1. amorphous Al2O3 with 7.2 OH/nm², reaction [C6H5N]H* + InCp → [C6H5N]In* + CpH (InCp = (cyclopentadienyl)indium) at a full inhibitor layer of aniline (bound by aniline + OH* → C6H6N* + H2O; 4.5 per nm²), lateral cell area 1.11 nm², under 10 Pa of gas: transition-state theory on HSE06-D3(BJ)//r2SCAN+rVV10 (remark: not checked against measurements; from a constrained structure, not a true saddle; one patch of a glass that a learned potential made; the final products' energy is unknown; the slab has a lower form; with estimated vibrations) log10 of the net rate per site in s⁻¹ at 150 °C, ignoring competing reactions -40.3, log10 of the net rate per site in s⁻¹ at 250 °C, ignoring competing reactions -32.6, log10 of the net rate per site in s⁻¹ at 350 °C, ignoring competing reactions -27.3